Calculated properties

the gas-phase dissociation SnH2(PMe3)⁺ → SnH(PMe3) + H⁺
functional: ωB97M-V//ωB97X-D3(BJ)
remark: not checked against measurements
dissociation energy D_0: 9.39 eV

gas-phase dissociation WO2Me2⁻ → W(O)Me2⁻ + O
functional: ωB97M-V//ωB97X-D3(BJ)
remark: not checked against measurements
dissociation energy D_0: 7.75 eV

the gas-phase dissociation OsI3⁺ → OsI2⁺ + I
functional: ωB97M-V//ωB97X-D3(BJ)
remark: not checked against measurements
dissociation energy D_0: 2.49 eV

SH elimination from gaseous Sc(SH)₂⁺ yielding Sc(SH)⁺
functional: ωB97M-V//ωB97X-D3(BJ)
remark: not checked against measurements
dissociation energy D_0: 3.29 eV

gas-phase dissociation AlMe2Cl⁻ → AlMe2⁻ + Cl
functional: ωB97M-V//ωB97X-D3(BJ)
remark: not checked against measurements
dissociation energy D_0: 4.65 eV

gas-phase dissociation W(vinyl)F5⁻ → WF5⁻ + C2H3
functional: ωB97M-V//ωB97X-D3(BJ)
remark: not checked against measurements
dissociation energy D_0: 3.06 eV

AsOBr⁻ + Br dissociation channel of isolated AsOBr₂⁻
functional: ωB97M-V//ωB97X-D3(BJ)
remark: not checked against measurements
dissociation energy D_0: 3.13 eV

gas-phase cleavage of the parent ion InF₂I⁺ into the fragment ion InF₂⁺ and atomic I
functional: ωB97M-V//ωB97X-D3(BJ)
remark: not checked against measurements
dissociation energy D_0: 1.42 eV